Computed values

| formula | symmetry | case | functional | theoretical VBM–CBM gap [eV] |
|---|---|---|---|---|
| PbCdSn<sub>2</sub>Te<sub>2</sub>Se<sub>2</sub> | Pmmm, no. 47 | - | HSE06 | 0.00 |
| B<sub>3</sub>As<sub>2</sub>Sb | P3m1, no. 156 | -2.25% biaxial strain parallel to (10-10), zero out-of-plane strain | evGW0@r2SCAN | 1.12 |